Simulation summary

| formula | symmetry | case | method | remark | result |
|---|---|---|---|---|---|
| Mo(PF3)6(ads) on hex. MoSi2(10-11) (Si-term.) | - | - | rev-vdW-DF2 | - | length of the longest Mo-P bond within the adsorbed species 2.38 Å; length of the longest F-P bond within the adsorbed species 1.58 Å |
| Heusler LiAg2In | Fm-3m | - | r2SCAN + Boltzmann transport | this method missed its lab check | electron-phonon resistivity ρ_e-ph at T = 295 K 7.35 μΩ-cm; electron-phonon resistivity ρ_e-ph at T = 373 K 9.38 μΩ-cm; electron-phonon resistivity ρ_e-ph at T = 673 K 17.1 μΩ-cm |
| clean m-ZrO2(-111) | - | O atom (in CHO2; bonded to C, and to Zr of the surface; one of 2 alike) of reacted HCOOH (split into CHO2 (on Zr) and H (on O)), adsorbate coverage of 0.75 per nm² | r2SCAN on r2SCAN+rVV10 geometries | other products may be lower | ground-state Bader charge of O -1.26 e; Bader charge of O with the core hole (hole charge included) -0.73 e; increase in the adsorbate's Bader electron population with the core hole (an overestimate of the charge transfer) 0.21 |
| the gas-phase ion-pair formation e⁻ + SiMe3(NEt2) → SiMe3⁻ + NEt2⁺ (rearranged) + e⁻ | - | - | PBE0-D3(BJ)//ωB97X-D3(BJ) | not checked against measurements | thermodynamic threshold energy at 0 K 8.25 eV |
| interstitial H in amorphous In-Ga oxide (In:Ga = 1:1) | - | charge -1, as a hydroxyl whose O is bonded to Ga at 1.95 Å, In at 2.37 Å, In at 2.39 Å, with the next O 1.8 Å from H | r2SCAN | a learned potential made the glass; this method's wavenumbers just missed their lab check | harmonic ν(O-H) 3399 cm^-1; oxygen–hydrogen bond length 0.983 Å; Bader net charge on hydrogen 0.63 e |
| sulfur substituting for nickel at the Σ7 (321)[-111] symmetric tilt grain boundary in CsCl-type NiAl | - | solute concentration at the boundary of 1 atom/0.92 nm² | RPBE | not checked against measurements | free-surface minus interface segregation energy per solute atom (Rice-Wang, negative = embrittling), with the most stable site on either fracture surface -2.14 eV |
| cobalt-doped tetragonal Hf0.5Zr0.5O2 (space group P42/nmc) with Co on 3.12% of its cation sites and compensating vacancies on 1.56% of its O sites | - | 0 GPa, Zr16Hf15CoO63 quasirandom supercell, single configuration | r2SCAN+rVV10 | this method missed its lab check | total energy difference with respect to the polar Pca2_1 polymorph 37.2 meV per formula unit |
| single V atom substituted for Mo in free-standing monolayer 2H-MoSe2 | - | - | HSE06 | such sites, shapes and spins missed their lab check | total spin magnetisation (q = +1) 2 Bohr magnetons; shortest V–Se bond length, charge state +1 2.47 Å; atomic charge of V by Bader partitioning, total charge +1 1.31 e; total spin magnetisation (q = 0) 1 Bohr magnetons; shortest V–Se bond length, charge state 0 2.44 Å; atomic charge of V by Bader partitioning, total charge 0 1.31 e |
| gas-phase electron-impact dissociative ionization C6F12O + e⁻ → CF3CF2C(O)C(CF3)2⁺ (rearranged) + F + 2e⁻ | - | parent molecule: perfluoro(2-methyl-3-pentanone) | ωB97M-V//ωB97X-D3(BJ) | - | thermodynamic threshold energy at 0 K 12.47 eV |
| GaMe3 adsorbed on bare monoclinic HfO2(-111) | - | coverage 0.76 per nm², intact | rev-vdW-DF2//r2SCAN+rVV10 | not checked against measurements | binding energy to the surface (negative if bound) -1.21 eV |
| He–W pair (neutral atoms, isolated) | - | classical trajectories on the repulsive branch of the lowest potential curve found, at the stated c.m. energy | scalar-relativistic r2SCAN | not checked against measurements | momentum transfer cross-section σ_mt at a collision energy of 100 eV 1.74 Å²; momentum transfer cross-section σ_mt at a collision energy of 300 eV 0.905 Å²; momentum transfer cross-section σ_mt at a collision energy of 1000 eV 0.389 Å²; momentum transfer cross-section σ_mt at a collision energy of 3000 eV 0.156 Å² |
| reaction MoH2Cp2* → MoH2(cyclo[CCHCHCHCH])(Cp)* + H* on Mo(110) precovered with 1.1 (Cp) per nm² | - | 1.75 nm² surface supercell | RPBE//rev-vdW-DF2 | - | E_TS − E(gas-phase reactant) -0.88 eV |
| α-beryllium oxide | - | interstitial nickel (Ni_i) | r2SCAN | - | d_min(Ni–O), q = +3 1.82 Å; d_min(Ni–O), q = +2 1.85 Å; d_min(Ni–O), q = +1 1.86 Å; d_min(Ni–O), q = 0 1.76 Å; d_min(Ni–O), q = -1 1.77 Å; d_min(Ni–O), q = -2 1.79 Å |
| HCN_ad → CH_ad + N_ad on TiN(100) (mixed N and Ti termination) | - | - | harmonic transition-state theory on rev-vdW-DF2 | this method missed its lab check on barriers | log10 of the forward rate constant in s⁻¹ at 200 °C -14.4; log10 of the forward rate constant in s⁻¹ at 300 °C -9.7; log10 of the forward rate constant in s⁻¹ at 400 °C -6.4; lg(k_rev/s⁻¹) at 300 °C, site-normalised, unit coverages 5.5; log10 of the reactive sticking coefficient at 300 °C -20.8 |
| Al replacing In, plus added H, near the interface of an amorphous HfO2 layer on amorphous In3GaZn2O8 | - | within non-crystalline In3GaZn2O8, 6.9 Å from interface no. 1 | HSE06 | one site in one model | net spin polarization N↑ − N↓ in charge state +1 0.00 Bohr magnetons |
| wurtzite-phase ZnO(0001) ALD starting surface with 5.6 bridging hydroxyls (OH) per nm² | - | reaction O-H* + SiH2Cl2 → O-SiH2Cl* + HCl (first ligand exchange), surface cell area 1.08 nm² | r2SCAN+rVV10 | this method missed its lab check on barriers; a more strongly bound state lies off this path; the polar slab has an unscreened field; the products lie above the transition state; the saddle covers only part of the step | activation energy from the adsorbed state 0.35 eV |
| W | Im-3m | Fe on W's site | RPBE + defect scattering theory | spin-orbit coupling would change it | residual resistivity per atomic percent in the dilute limit 3.81 μΩ cm per at.% |
| the reaction CH2NH* → CH2N* + H* on Si-terminated NbSi2(10-12) | - | - | harmonic transition-state theory on RPBE//rev-vdW-DF2 | the surface itself rearranges | log10 of the forward rate constant in s⁻¹ at 200 °C 4.4; log10 of the forward rate constant in s⁻¹ at 300 °C 6.0; log10 of the forward rate constant in s⁻¹ at 400 °C 7.1; lg(k_rev/s⁻¹) at 300 °C, site-normalised, unit coverages 2.7; log10 of the reactive sticking coefficient at 300 °C -2.7 |
| reaction Ti(C6H6)2(g) + 3 Al(C2H5)3(g) → Al3Ti(s) + 2 C6H6(g) + 9 C2H4(g) + 9/2 H2(g) | - | - | ωB97M(2) with measured sublimation enthalpies and rev-vdW-DF2's formation energy of the solid | the same calculation in ωB97M-V missed its lab check | ΔH_298K for the reaction 5.92 eV |
| gaseous Ga(OAc)3 | - | name: tris(acetato)gallium | ωB97X-D3(BJ) | - | Hirshfeld charge of the gallium atom 0.58 e; Hirshfeld charge on each acetato ligand -0.19 e |
| bare RuAl(110) | - | Cl atom (bonded to Si, and to Ru of the surface; one of 2 alike) of intact adsorbed SiMeCl3, coverage 1.00 per nm² | RPBE ΔSCF on r2SCAN+rVV10 geometries | not checked against measurements; at best metastable, as a reacted form is lower | core-level Cl 2p3/2 binding-energy shift (relative to Cl bonded to Si in gaseous SiMeCl3, after adding the adsorbate-free surface's work function) -1.14 eV |
| the gas-phase reaction BH2F → BF + H2 | - | - | PBE0-D3(BJ) | not checked against measurements | enthalpy of reaction at 298 K 226.7 kJ mol⁻¹; ΔS at 298 K and 1 bar 108 J/(mol K) |
| corundum (alumina) | - | oxygen-site phosphorus (PO), μ_tot(q = +1) = 0 μB, μ_tot(q = 0) = 1 μB | DD-r2SCAN + one-dimensional multiphonon theory with HSE06 coupling | a lower electronic state was found; one vibration describes it poorly; other routes probably dominate; such values missed their lab check badly, and real capture can be far faster | direct multiphonon electron capture cross-section at 300 K, charge state +1 9.5e-20 cm² |
| diamond cubic silicon | #227 | lithium-vacancy pair (Li_i–V_Si), μ_tot(q = -1) = 2 μB, μ_tot(q = -2) = 1 μB | HSE06 + one-dimensional multiphonon theory | the spin is unsure; such values missed their lab check badly, and real capture can be far faster | direct multiphonon electron capture cross-section at 300 K, charge state -1 1.2e-16 cm²; direct multiphonon electron capture cross-section at 150 K, charge state -1 6.1e-17 cm²; direct multiphonon electron capture cross-section at 450 K, charge state -1 1.4e-16 cm²; direct multiphonon electron capture coefficient at 300 K for the defect in charge state -1 2.5e-09 cm³/s; apparent activation energy for thermally activated electron capture, from σ_n(T) near 300 K, capture at charge -1 0.02 eV |
| wurtzite GaN with In on 50% of the cation sites | - | stress-free, one quasi-random Ga24In24N48 cell | r2SCAN+rVV10 | - | mass density ρ 6.659 g/cm3; effective frequency of polar phonons polarised perpendicular to c 502 cm^-1; c-axis effective polar phonon wavenumber 478 cm^-1 |
| amorphous SiO2 surface with an OH density of 4.1 nm⁻² | - | reaction O-H* + SiMe2(nBu)(NMe2) → O-SiMe2(nBu)* + HNMe2 (SiMe2(nBu)(NMe2) = butyl(dimethylamino)dimethylsilane), 10 Pa gas pressure, 1.45 nm² cell | transition-state theory on optB88-vdW//r2SCAN+rVV10 | r2SCAN+rVV10 missed its lab check on sticking probabilities; one patch of a glass that a learned potential made; the slab has a lower form; with estimated vibrations | Arrhenius activation energy referenced to the adsorbed state at 250 °C 0.71 eV; log10 of the first-order rate constant for reaction of the adsorbed species, in s⁻¹, at 250 °C 5.0; log10 k_r (reverse reaction, k_r in s⁻¹) at 250 °C 7.2; log10 γ (γ = reaction probability per collision) at 250 °C -1.1 |
| amorphous InGaZnO4 with a low mass density of 4.75 g cm⁻³ | - | In atom (neighbours O at 2.03, 2.12 and 2.16 Å; H at 1.71 Å; nearest metal Zn at 3.03 Å; 1.71 Å from the defect) at an O vacancy holding two H (charge +2; as one H on metal and a hydroxyl; the missing O was bonded to 2 In and 1 Zn; nearest metals In at 2.0 Å, Zn at 2.5 Å, Zn at 2.8 Å, Zn at 3.7 Å and Ga at 4.0 Å) | r2SCAN | such values missed their lab check, which had only other elements; a learned potential made the glass; includes a lasting rearrangement of the glass | ¹¹⁵In quadrupolar coupling constant C_Q -475 MHz; asymmetry parameter of the nuclear quadrupole interaction 0.07 |
| N on O's site in amorphous In-Ga-Zn oxide (In:Ga:Zn = 1:4:1) | - | at an O site originally bonded to Ga at 1.80 Å, Ga at 1.81 Å, Ga at 2.03 Å, Fermi level at the conduction band minimum, against ½N2 and ½O2 | DD-PBE0 | a learned potential made the glass; not checked against measurements, and a related check on crystals missed; one site in one model; includes a lasting rearrangement of the glass | formation energy in charge state +1 5.87 eV |
| gaseous GaCl2I | - | name: dichloroiodogallium | ωB97M-V//ωB97X-D3(BJ) | not checked against measurements | ionization energy (adiabatic) 9.79 eV; EA_adiab 2.01 eV |
| gaseous c-C6H12 | - | name: cyclohexane | ωB97M-V//ωB97X-D3(BJ) | - | energy of the relaxed cation relative to the cation at the neutral geometry -0.59 eV |
| amorphous In-Ga-Zn-O (In:Ga:Zn = 2:3:1) | - | O atom (bonded to 2 In and 1 Ga; 3.60 Å from the defect) at an O vacancy (charge 0; the missing O was bonded to 1 In and 2 Ga; nearest metals Ga at 1.5 Å, Ga at 1.5 Å, In at 2.3 Å, Ga at 2.7 Å and Ga at 3.5 Å) | HSE06 on r2SCAN geometries | such values missed their lab check; a learned potential made the glass | ¹⁷O NMR quadrupolar coupling parameter C_Q 5.62 MHz |
| the first intermediate in the aqueous cleavage of the Si-Ge bond of Si(GeH3)(OH)2-GeH3 (a cluster model of SiGe) by OH⁻ with N(CH3)4⁺ | - | 3 further explicit waters, etchant at 1 mol/L, its parts already together, associative path; at this point: adduct | ωB97M-V/SMD//B3LYP-D4 | - | Wiberg bond index of the Si–Ge bond to the leaving group 0.64; IAO net charge q(Si) of the central atom 1.33 e; q_IAO(leaving Ge) -0.08 e |